Simulation summary

Calculations on the exchange reaction NbF5(g) + In(CH3)3(g) → Nb(CH3)F4(g) + In(CH3)2F(g) with ωB97X-D3(BJ) yield a r(Nb–F) of the reacting bond in the first reactant of 1.87 Å, a Nb-F Mayer BO (reacting bond, reactant 1) of 0.93, a Hirshfeld charge of Nb in the first reactant of 1.16 e, a length of the reacting In–C bond in the second reactant of 2.15 Å, a BO_Mayer(In–C) of the reacting bond in reactant 2 of 1.03 and an In Hirshfeld charge (reactant 2) of 0.60 e.